Simulation summary

α-quartz SiO2 (P3221), B on Si's site, net spin 1 μB at charge 0 and 0 μB at charge -1; DD-r²SCAN; acceptor level (0/-) above Ev: 3.83 eV; acceptor level (0/-) below Ec: 6.75 eV
the gas-phase dissociation AlO(OH)⁻ → Al(OH) + O⁻; ωB97M-V//ωB97X-D3(BJ) (remark: not checked against measurements); dissociation energy at 0 K: 3.88 eV
gaseous TiEtCl⁻, quartet, rearranged, anion of: chloro(ethyl)titanium; B2GP-PLYP-D3(BJ)//ωB97X-D3(BJ) (remark: the doublet is spin-contaminated, so the true gap may differ much; a ground state's spin is unsure); ΔE_elec (doublet − quartet): 0.13 eV
single gas-phase pair of neutral Se and Cs atoms, lowest state found, referenced to the free atoms; scalar-relativistic PBE0 (remark: not checked against measurements); interaction energy at a separation of 0.3 Å: 10858.4 eV; interaction energy at a separation of 0.35 Å: 7396.2 eV; interaction energy at a separation of 0.4 Å: 5119.3 eV; interaction energy at a separation of 0.45 Å: 3614.3 eV; interaction energy at a separation of 0.5 Å: 2644.7 eV; interaction energy at a separation of 0.6 Å: 1520.8 eV
polar orthorhombic (Pca21) ZrO2 with Ba on 6.25% of the cation sites and compensating vacancies on 3.12% of the O sites, (001) film at -2% biaxial strain, one quasi-random Zr30Ba2O62 cell, single domain, axis 1 the long one and 3 along the polarization as counted from fluorite; r2SCAN meta-GGA (remark: not checked against measurements; functionals disagree widely); substrate-clamped piezoelectric constant d33,f in the out-of-plane direction: -2.60 pm/V
monolayer MoS2, with one top S in 16 missing, etch step NF3(g) → F (on 2 Mo) + NF2 (near the surface, with no covalent bond to it) (NF3 breaking its N-F bond), cell area 1.40 nm²; RPBE//r²SCAN+rVV10 (remark: not checked against measurements); pre-reaction adsorption energy (negative = favorable): 0.12 eV
bare Ru(0001), reaction [C4H9S]* + HfCl4 → Cl* + [C4H9S]HfCl3 at a full inhibitor layer of butanethiol (bound by BuSH → C4H9S* + ½ H2; 5.7 per nm²), less one molecule per cell,, 1.57 nm² cell; rev-vdW-DF2//r²SCAN+rVV10 (remark: not checked against measurements; the separated products may be too high); reaction energy between isolated reactants and isolated products: 0.85 eV
amorphous multicomponent oxide with In, Ga and Zn cations in a mole ratio of 3:1:1, In atom (bonded to 6 O at 2.11 to 2.25 Å), sample 3, generated by quenching, no defect introduced; r2SCAN meta-GGA (remark: such values missed their lab check, which had only other elements; a learned potential made the glass); ¹¹⁵In NMR quadrupolar coupling parameter C_Q: -85 MHz; quadrupole asymmetry parameter η: 0.77
hydrolytic cleavage in water of the silicon–chlorine bond on a halogen-etched silicon surface modeled as a SiH(SiH3)2–Cl cluster, model with 3 extra explicit waters, reacting associatively in pure water; r²SCAN-D4/SMD//B3LYP-D4 (remark: this method missed its lab check; rough, as its top isn't a saddle); Δ‡G at 25 °C (greatest increase from the reactants or any preceding local minimum): 29.8 kJ mol⁻¹; per-bond log10 TST rate (rate in s⁻¹) in water alone at T = 25 °C: 7.6
reaction Ti(N(CH3)2)2(C2H4)Cl* → Ti(N(CH3)2)2Cl* + C2H4* on Al-terminated γ-TiAl(110); rev-vdW-DF2 (remark: this method missed its lab check; the program warned about an electronic state); intrinsic activation energy of the surface step, from the adsorbed reactant: 0.59 eV
(2×1) Si(100) with H on every dimer atom, one each, plus 3.4 adsorbed HCl per nm², removal of one surface atom as SiCl3(g), 1.18 nm² supercell; r²SCAN+rVV10 (remark: not checked against measurements; a rebuilt layer, which a real surface needn't reach; an upper bound); E_removal (easiest site found, any ligands from the surface): 2.96 eV
β-Si3N4 (P63/m), Sb_Si center, charge 0, spin 1/2, about Cs symmetry, nucleus: N with 3 Si at 1.75 Å, 2.92 Å from the atom with the most spin; HSE06 hybrid DFT (remark: this charge is never the stable one); smallest-magnitude principal value of the ¹⁴N hyperfine tensor: 5.70 MHz; intermediate-magnitude principal value of the ¹⁴N hyperfine tensor: 5.72 MHz; largest-magnitude principal value of the ¹⁴N hyperfine tensor: 10.5 MHz; core contribution to A_iso(¹⁴N): -1.34 MHz